When IBrCl2 in No. 2 is calculated with HISS+SOC, the calculated bandgap is 2.91 eV.

We ran DFT-HSE06 on Ta6FeSb2 in No. 189 and found that its elastic stiffness constant C33 is 274.7 GPa, its elastic stiffness constant C44 is 75.36 GPa, its Poisson's ratio (Voigt–Reuss–Hill average) is 0.327, its longitudinal sound speed in the polycrystalline material is 4.628 km/s, its vt (polycrystal) is 2.346 km/s and its elastic Debye temperature θD is 299.9 K.

We ran DFT-r2SCAN on CdGa2SiO6 in No. 146 and found that its theoretical density is 6.286 g/cm3, its mean nearest-neighbour (NN) spacing is 1.869 Å, its a-axis lattice constant is 5.131 Å and its c lattice constant is 26.13 Å.

When NbNO2F6 in No. 12 (at p = 1 GPa) is calculated with DD-RSH-CAM, the calculated minimum direct band gap is 10.10 eV.